Simulation summary

cubic Cu2O in #224, Na_Cu-Zn_Cu, charge +1, atom: Zn with 2 O at 1.83 to 1.86 Å, part of the defect by r²SCAN ΔSCF (remark: such values missed their lab check, which had only other elements) -> initial-state term of ΔEB(Zn 2p) (reference: Zn on the Cu site, defect charge +1) -0.28 eV